DFT results

r²SCAN run on silicon-doped tetragonal-phase ZrO₂ (P42/nmc), doping level 18.8% of cation sites, fully relaxed, single Zr₂₆Si₆O₆₄ SQS (remark: not checked against measurements; the tetragonal cell is distorted, and is tetragonal only on average) finished: minimum pseudocubic lattice parameter = 5.011 Å, intermediate pseudo-cubic cell parameter = 5.046 Å, long-axis lattice parameter of the pseudocubic cell = 5.259 Å
LAK on r2SCAN geometries run on amorphous indium gallium zinc oxide with an atomic ratio of In:Ga:Zn = 5:1:6, In atom (neighbours O at 2.13, 2.15, 2.16, 2.23, 2.30 and 2.35 Å; nearest metal Zn at 3.01 Å; 4.98 Å from the defect) at an O vacancy (charge +1; the missing O was bonded to 2 In and 2 Zn; nearest metals In at 1.7 Å, In at 2.1 Å, Zn at 2.4 Å, Zn at 2.7 Å and Zn at 2.9 Å) (remark: a learned potential made the glass; it may ionize in a larger cell; this form is never the stable one in HSE06) finished: s-projected atomic spin population (PAW sphere) = 0.002 electrons, p-projected spin density integrated over the atomic PAW sphere = 0.001 electrons, d-orbital spin population in the atom's PAW sphere = 0.001 electrons
GGA-PBEsol run on polar o-HfO₂ co-doped with cation-site Al (3.12%) and anion-site F (1.56%), σ = 0, Hf₃₁AlO₆₃F SQS (one configuration), homogeneous P reversal through Pbcm, O anions traversing the metal planes (remark: the same calculation in r2SCAN+rVV10 missed its lab check; real films switch at far lower fields) finished: forward intrinsic coercive field (maximum-slope estimate from the switching path) = 15.7 MV/cm, intrinsic coercive field for backward switching, from the steepest slope of the energy path = 15.7 MV/cm
r²SCAN run on polar o-Hf₀.₅Zr₀.₅O₂ co-doped with cation-site Nb (6.25%) and anion-site N (3.12%), stress-free, one Hf₁₅Zr₁₅Nb₂O₆₂N₂ SQS, homogeneous ferroelectric reversal along the tetragonal-mediated path (remark: the same calculation in r2SCAN+rVV10 missed its lab check; real films switch at far lower fields) finished: forward intrinsic coercive field (maximum-slope estimate from the switching path) = 11.1 MV/cm, intrinsic coercive field for backward switching, from the steepest slope of the energy path = 15.0 MV/cm
r2SCAN-D4//ωB97X-D3(BJ) run on gaseous Ag(NH3), name: amminesilver (remark: not checked against measurements) finished: vertical ionisation energy (VIE) = 6.21 eV, adiabatic ionization potential = 6.03 eV, vertical EA = 0.53 eV, adiabatic EA (anion relaxes to weakly associated fragments) = 1.14 eV, vertical detachment energy of the anion (weakly bound fragments) = 1.42 eV
r2SCAN+rVV10 run on short-circuited Rh/PbTiO₃/Rh heterostructure (tetragonal P4mm film, all layers (001)-oriented), 17 cation planes thick, ending in TiO2, fcc Rh strained to fit the film, abrupt single-domain model, planes counted from the interface that the polarization points away from (remark: not checked against measurements) finished: out-of-plane polar shift between the cation and anion sublattices at cation layer 7 = 0.27 Å, out-of-plane polar shift between the cation and anion sublattices at cation layer 8 = 0.35 Å, out-of-plane polar shift between the cation and anion sublattices at cation layer 9 = 0.27 Å, out-of-plane polar shift between the cation and anion sublattices at cation layer 10 = 0.35 Å, out-of-plane polar shift between the cation and anion sublattices at cation layer 11 = 0.27 Å, out-of-plane polar shift between the cation and anion sublattices at cation layer 12 = 0.35 Å
r2SCAN + Landauer transport run on the (20-23)[1-210] symmetric tilt grain boundary in hcp Re (remark: this method missed its lab check) finished: resistance-area product = 0.933 fΩ m², average probability of electron reflection = 54.2 %, Landauer conductance per unit area = 0.5811 ×10¹⁵ S/m²
PBE0-D3(BJ)/SMD//B3LYP-D4 run on Si–N bond cleavage in the silicon nitride cluster model Si(NH₂)₂F-NHSiH₃ by HF with acetic acid in aqueous solution, 3 more waters included explicitly, 1 mol dm⁻³ etchant with its components already associated, proceeds associatively (remark: this method missed its lab check) finished: free energy of the fifth transition state (hydrogen transfer) with respect to the isolated reactants at 25 °C = -80.6 kJ mol⁻¹, ΔG(INT5, adduct) at 25 °C relative to separated reactants = -97.2 kJ mol⁻¹, relative free energy of TS6 (Si-N scission, 25 °C, isolated reactants = 0) = -73.2 kJ mol⁻¹, Gibbs free energy change from the separated reactants to the product complex at 25 °C = -94.3 kJ mol⁻¹
HSE06 ΔSCF on r2SCAN+rVV10 geometries run on a-Al₂O₃ with F coverage of 7.2 nm⁻², N atom (bonded to 2 C and Si; one of 2 alike) of intact adsorbed SiH(NMe2)3, 0.90 nm⁻² coverage (remark: not checked against measurements; one small patch, and a learned potential made the glass; the surface is metastable, as it has a lower form) finished: N 1s core-level shift relative to N bonded to 2 C and Si in gas-phase SiH(NMe2)3 = 1.23 eV
r2SCAN+rVV10 run on SiHCl₃ on Ir(111) precovered with 0.25 ML O in fcc sites, (2×2) cell, associative (non-dissociative) adsorption at 0.98 nm⁻² (remark: not checked against measurements; partly dissociated, with a bond stretched by over 18%; at best metastable, as a reacted form is lower in r2SCAN+rVV10) finished: E_ad (negative values indicate attraction to the surface) = -1.23 eV
ωB97M-V/SMD//B3LYP-D4 run on aqueous cleavage of the B-N bond of B(OH)2-NHBH2 (a cluster model of boron nitride) by HF with H3O⁺, 3 more waters included explicitly, 1 mol dm⁻³ etchant with its components already associated, proceeds associatively (remark: this method missed its lab check) finished: electronic energy of the third intermediate (an adduct) with respect to the isolated reactants = -27.5 kJ mol⁻¹, electronic energy of the fourth transition state relative to the separated reactants (B-N breaks and H transfer) = -19.6 kJ/mol, ΔE_elec of the product complex vs. separated reactants = -67.2 kJ mol⁻¹
DD-PBE0 run on F interstitial in amorphous In-Ga-Zn-O (In:Ga:Zn = 2:1:3), electron chemical potential at the CBM, ½F₂ as the reservoir (remark: a learned potential made the glass; not checked against measurements) finished: site-to-site variation (standard deviation) of ΔH_f for the defect with charge -1 = 0.23 eV
r²SCAN run on layer of oxygen (7.1 atoms/nm²) sandwiched between two (110) surfaces of C11b-type WSi₂, written bottom/top, parallel close-packed rows (remark: this method missed its lab check; an idealized interface; a lower structure may exist) finished: smallest work of separation among the possible fracture planes = 2.12 J/m2
B3LYP-D4/C-PCM run on third transition state in the aqueous cleavage of the Si-O bond of SiF3-OSi(OH)3 (a cluster model of SiO2) by acid hydrolysis with H3O⁺, 3 further explicit waters, etchant at 1 mol/L, associative path; at this point: H transfer finished: Si–O(leaving group) distance = 1.850 Å, abs(ν_imag) = 332 cm⁻¹
PBE0-D3(BJ) run on gas-phase reaction Ru(PF3)3 → Ru(PF3)2 + PF3 (remark: this method missed its lab check; a ground state's spin is unsure) finished: bond dissociation enthalpy (BDE) at 298 K = 168.7 kJ mol⁻¹, reaction entropy at 298 K and 1 bar = 166 J/(mol K)
r2SCAN+rVV10 run on HBr adsorbed on bare Pd(111), coverage 0.95 per nm², reacted: split into Br (on Pd) and H (on Pd), 1 Br-H bond opened (remark: this method missed its lab check) finished: energy change on reactive adsorption of the gas-phase molecule (negative if exothermic) = -2.33 eV